Simulation summary

orthorhombic ZrPSe (Immm) by GGA-PBEsol -> minimum optical phonon frequency ω$_{min}$ at the Γ point (imaginary modes negative) 114.7 cm-1
monoclinic KGaSe$_{2}$ (C2/c), (001)-plane biaxial strain: +2.4%, cell clamped out of plane by GGA-PBEsol -> minimum optical phonon frequency ω$_{min}$ at the Γ point (imaginary modes negative) 27.42 cm-1, average high-frequency dielectric constant 4.615, mean long-wavelength refractive index 2.148
hexagonal barium silicide (P6/mmm), -2% (11$\bar{2}$0) biaxial strain by r²SCAN -> minimum optical phonon frequency ω$_{min}$ at the Γ point (imaginary modes negative) -55.77 cm-1
PdRuF6 (R-3), +1% biaxial strain in the (0001) plane by r²SCAN -> minimum optical phonon frequency ω$_{min}$ at the Γ point (imaginary modes negative) -857.5 cm-1